## amorphous InGaZnO4 generated with a cooling rate of 3 K/ps, Zn atom (neighbours O at 1.93, 2.01 and 2.11 Å; H at 1.78 Å; nearest metal Ga at 2.79 Å; 1.66 Å from the defect) at an O vacancy holding one H (charge -1; as H on metal; the missing O was bonded to 2 In, 1 Ga and 1 Zn; nearest metals Zn at 1.7 Å, Ga at 1.7 Å, In at 2.0 Å, In at 2.3 Å and Zn at 3.2 Å)
LAK on r²SCAN geometries results
remark: such values missed their lab check; a learned potential made the glass; it may ionize in a larger cell; metals trap two of the electrons, and in HSE06 such forms are almost never as stable as charge +1
quadrupole coupling C_Q of ⁶⁷Zn: 16.6 MHz
field-gradient asymmetry η: 0.66